[r2SCAN+D3(BJ)] monoclinic WMoS3Se (P2/m): directional harmonic mean hole mass ⟨1/m_h*⟩⁻¹ = 0.771 m0
[HSE06 hybrid DFT] Au2AlGaGe2Se8 (C2) (remark: doubtful): directional harmonic mean hole mass ⟨1/m_h*⟩⁻¹ = 0.325 m0
[DFT-LDA] KHg2AlS4 (I222): directional harmonic mean hole mass ⟨1/m_h*⟩⁻¹ = 1.319 m0
[r2SCAN meta-GGA] trigonal SrSn2Se3 (P-3m1): directional harmonic mean hole mass ⟨1/m_h*⟩⁻¹ = 0.195 m0
[r2SCAN meta-GGA] monoclinic Ba2GeO4 (P2_1/m) (remark: doubtful): directional harmonic mean hole mass ⟨1/m_h*⟩⁻¹ = 2.801 m0
[DFT (PBEsol)] ZrTi3Pd4In2Sb2 (C2): directional harmonic mean hole mass ⟨1/m_h*⟩⁻¹ = 0.909 m0
[HSE06 hybrid DFT] tetragonal Cs2ThI4Br2 (I4/mmm) (remark: doubtful): directional harmonic mean hole mass ⟨1/m_h*⟩⁻¹ = 1.052 m0
[HSE06 hybrid DFT] monoclinic Sr6Se2Te3S (Cm): directional harmonic mean hole mass ⟨1/m_h*⟩⁻¹ = 0.454 m0, mixing enthalpy with respect to P-3m1 Sr3SeTe2 and P-3m1 Sr3SeS2 = 19.73 meV atom⁻¹